Computed values

Calculations on rhombohedral TiCrC₂ (titanium chromium carbide) in R3̄m with DFT-PBE yield a density of states within about 0.2 eV of the Fermi level of 0.477 states/eV per atom and a mean Fermi velocity of 2.893 10⁵ m/s.